Crystal & Symmetry & Functional & Remark & Result \\
\hline
Pb5S3Se2 & R-3m & HSE & doubtful & direction-averaged hole mass mh (harmonic mean) 0.142 mₑ \\
Hf₂SiGeO₈ & C222 & PBEsol+U & doubtful & direction-averaged hole mass mh (harmonic mean) 5.896 mₑ \\
La₂Se₂HF & P6̄m2 & r²SCAN & - & direction-averaged hole mass mh (harmonic mean) 1.012 mₑ \\
CsInF₂Cl₂ & P4/mmm & GGA-PBEsol & - & direction-averaged hole mass mh (harmonic mean) 0.858 mₑ; Hill shear modulus 20.11 GPa; E_Hill 51.56 GPa; C11 102.2 GPa; C12 13.90 GPa \\
LiN₃ & R3̄m & GGA-PBEsol & doubtful & direction-averaged hole mass mh (harmonic mean) 2.012 mₑ \\
PbSbNO2 & Ima2 & mBJ & - & direction-averaged hole mass mh (harmonic mean) 0.763 mₑ \\
Au2ZrCl6 & P-3m1 & r²SCAN & - & direction-averaged hole mass mh (harmonic mean) 0.830 mₑ; highest zone-center phonon frequency of the computed cell 349.9 cm⁻¹ \\
Sr₂CP₂BrI & Cm & GGA-PBEsol & - & direction-averaged hole mass mh (harmonic mean) 0.556 mₑ; Hill shear modulus 5.14 GPa; E_Hill 14.43 GPa; isotropic Poisson ratio (VRH) 0.403; longitudinal sound speed in the polycrystalline material 2.984 km s⁻¹ \\
Na3AuTe2 & R-3c & WC & - & direction-averaged hole mass mh (harmonic mean) 0.775 mₑ; Hill shear modulus 8.37 GPa; E_Hill 22.22 GPa; C11 29.05 GPa; C12 17.62 GPa \\
Na₂InNbO₄ & I4̄2m & r2SCAN+D3(BJ) & - & direction-averaged hole mass mh (harmonic mean) 1.824 mₑ \\
Ba₄N₂HCl & R3̄m & r²SCAN & - & direction-averaged hole mass mh (harmonic mean) 1.586 mₑ \\
CuScTe₂ & I4̄2d & LDA & doubtful & direction-averaged hole mass mh (harmonic mean) 1.701 mₑ \\
CsTlIn2Cl4 & P2/m & BLYP & doubtful & direction-averaged hole mass mh (harmonic mean) 1.644 mₑ \\
Na4TlI5 & Immm & GGA-PBEsol & - & direction-averaged hole mass mh (harmonic mean) 0.592 mₑ; Hill shear modulus 8.26 GPa; E_Hill 21.32 GPa; isotropic Poisson ratio (VRH) 0.291; longitudinal sound speed in the polycrystalline material 2.508 km s⁻¹ \\
AlGa₃S₄Te₂ & Cm & r²SCAN & - & direction-averaged hole mass mh (harmonic mean) 1.681 mₑ; highest zone-center phonon frequency of the computed cell 439.2 cm⁻¹; mixing enthalpy with respect to I41md Ga₂S₂Te and I41md Al₂S₂Te 0.558 meV/atom \\
RbCuZnSe2 & Cmme & HISS & - & direction-averaged hole mass mh (harmonic mean) 0.797 mₑ; Hill shear modulus 8.62 GPa; E_Hill 22.78 GPa; highest zone-center phonon frequency of the computed cell 309.7 cm⁻¹; isotropic Poisson ratio (VRH) 0.322; longitudinal sound speed in the polycrystalline material 2.649 km s⁻¹ \\
Sr2H3F & Pn-3m & EV93 & - & direction-averaged hole mass mh (harmonic mean) 0.554 mₑ \\
KCdSbBr3Cl3 & P1 & GGA-PBEsol & doubtful & direction-averaged hole mass mh (harmonic mean) 2.346 mₑ \\
Cd₂AsI & I4̄2d & LDA & doubtful & direction-averaged hole mass mh (harmonic mean) 0.153 mₑ \\
Sr₂TiPtO₆ & I4/m & LAK & doubtful & direction-averaged hole mass mh (harmonic mean) 1.705 mₑ \\
MgTiRhGa & F4̄3m & GLLB-SC & doubtful & direction-averaged hole mass mh (harmonic mean) 0.910 mₑ \\
SnBi4Se7 & P-3m1 & revTPSS & - & direction-averaged hole mass mh (harmonic mean) 0.293 mₑ \\
CsNa₂Sc₃Se₆ & Cm & TASK & doubtful & direction-averaged hole mass mh (harmonic mean) 0.557 mₑ \\
Li₂TlAsCl₆ & R3̄ & r²SCAN & - & direction-averaged hole mass mh (harmonic mean) 0.765 mₑ \\